Computed values

Task: estimate the r²SCAN result for Cs2Rb6K6Si4Te3F24 (R-3m) (anion: Te).
Answer: hydrolysis energy (forming H2Te) 0.07 eV per H₂O